{"compound": "In5GaBi6", "space_group": "P-4m2", "system": "+1.5% biaxial strain in the (100) plane", "method": "PET-OMAD-S (machine-learned potential)", "cell volume per atom [Å³ per atom]": 29}